crystal & space group & case & method & remark & result & experiment \\
\hline
NaCrO2 & C2/m & - & DFT (PBE) & - & largest local magnetic moment (spin contribution) 2.932 Bohr magnetons & - \\
HfTiO4 & P21212 & (010) surface, 5.1 Å film & DFT (r2SCAN) & - & specific surface energy 1.31 J/m2 & - \\
ordered In$_{0.75}$Al$_{0.25}$P & R3m, no. 160 & iron replacing aluminum, 1 in every 4 substituted & DFT (PBEsol) & doubtful: the moment doesn't fit the electron count, so bands are partly filled on this k-mesh & total magnetization of the cell 4.673 Bohr magnetons; largest local magnetic moment (spin contribution) 3.185 Bohr magnetons & - \\
(110) CoRh surface & P4/mmm, no. 123 & 5.6 Å thin film & DFT (PBE) & - & magnetic moment 0.92 Bohr magnetons per atom & - \\
HfTa$_{2}$NbC$_{4}$ & Cmmm, no. 65 & neutral hafnium vacancy, supercell size: 32 atoms, reference: pure elements & DFT (r2SCAN) & - & E$_{form}$ 5.48 eV & - \\
Pt$_{2}$Ge & P31m, no. 157 & antimony replacing germanium (site 2 of 2), 1 in every 9 substituted & DFT (PBE) & - & density of states within about 0.4 eV of the Fermi energy 0.195 states/eV per atom & - \\
B2O3 & R-3c & sheet, 3 layers & r2SCAN+rVV10 & - & energy of cleavage 0.35 J/m2 & - \\
Ga$_{2}$NP & P3m1, no. 156 & (0001) biaxial strain, ε$_{∥}$ = -4.5% & revPBE & - & density of states within about 0.4 eV of the Fermi energy 0.095 states/eV per atom & - \\
AgTaS$_{3}$ & Cmcm, no. 63 & neutral tantalum antisite on the silver site, supercell size: 30 atoms, reference: pure elements & DFT (r2SCAN) & doubtful: it includes the strain energy of another functional's geometry & E$_{form}$ 1.32 eV & - \\
ordered Mg$_{0.5}$Zn$_{0.5}$SiO$_{3}$ & R3, no. 146 & - & DFT (PBE) & - & density ρ 4.429 g cm⁻³; average nearest-neighbor distance 1.849 Å; a 4.935 Å; c-axis length 12.90 Å; average distance from Zn to its 3 nearest neighbors 1.928 Å; average distance from Mg to its 3 nearest neighbors 1.990 Å & - \\
Hf$_{2}$Zr$_{2}$C$_{3}$ & R3m, no. 160 & neutral carbon vacancy (site 3 of 3), periodic cell with 28 atoms & WC & - & density of states within about 0.4 eV of the Fermi energy 0.436 states/eV per atom & - \\
Cd₃SSeTe & P3m1 & point defect Seᵢ⁰, relative to the pure elements, supercell of 24 atoms & PET-OMat-S+D3(BJ) (machine-learned potential) & - & E$_{form}$ 1.27 eV & - \\
TaNbC & P3m1, no. 156 & phosphorus replacing carbon, 1 in every 9 substituted & DFT (PBE) & doubtful: it includes the strain energy of another functional's geometry & substitution energy 1.50 eV & - \\
(11$\bar{2}$0) La$_{3}$ScGe$_{3}$ surface & P$\bar{6}$m2, no. 187 & 7.0 Å thin film & vdW-DF2 & - & work function 3.24 eV & - \\
(010) monoclinic silver telluride surface & - & 6.6 Å thin film & r2SCAN+D4 & - & electron affinity (EA) 4.32 eV & - \\
(101) bct carbon surface & I4/mmm, no. 139 & H-capped slab of thickness 10.8 Å & hybrid DFT (HSE06) & - & calculated direct gap E$_{g}$,dir 3.697 eV & bulk C (diamond, Fd-3m): smallest direct gap = 7.02 eV (single crystal, 295 K, reflectance) \\